{"compound": "tetragonal CdHgI4", "space_group": "P-4m2", "method": "r2SCAN+rVV10 shifted to the HSE06 gap", "calculated absorption onset relative to the band gap [eV]": 0.04, "energy at which direct absorption first reaches 10 per micrometre [eV]": 3.37, "direct contribution to the absorption coefficient at 589 nm [per μm]": 0.00, "η_max of an ideal 0.5 μm thick solar cell (direct transitions only) [%]": 11.5}
{"compound": "trigonal Cu2YBaGe2", "space_group": "P-3m1", "method": "r2SCAN meta-GGA", "remark": "metallic, and in good metals electrons carry most of the heat", "Pugh's ratio B/G": 1.74, "longitudinal wave velocity [km/s]": 4.38, "shear-wave speed cs [km/s]": 2.50, "Debye velocity [km/s]": 2.78, "TD [K]": 294, "minimal lattice thermal conductivity (k_min) [W/(m·K)]": 0.66}
{"compound": "monoclinic Al3AgY6", "space_group": "P21/m", "method": "r2SCAN meta-GGA", "magnetic moment [μB per atom]": 0.06}
{"compound": "TiRuPtCu", "space_group": "Pmmm", "method": "r2SCAN meta-GGA", "magnetic moment [μB per atom]": 0.12}